Calculated properties

Pb$_{2}$CoTeO$_{6}$ in No. 2; r2SCAN+U; electrons per atom (filled shells, Te 5s) 0.7; band centre from the valence band top (filled shells, Te 5s) -9.91 eV; electrons per atom (filled shells, Te 5p) 1.2; band centre from the valence band top (filled shells, Te 5p) -5.94 eV; electrons per atom (filled shells, O 2p) 5.0; band centre from the valence band top (filled shells, O 2p) -2.73 eV